Calculated properties

We ran r2SCAN+rVV10 on Pb2Bi2O4Se (I4/mmm) (orbitals: Bi O Pb Se) and found that its calculated electronic band gap of an unsupported layer is 1.14 eV.

When Bi2O3 (P4/nmm) (orbitals: Bi O) is calculated with r2SCAN+D4, the calculated electronic band gap of an unsupported layer is 0.78 eV.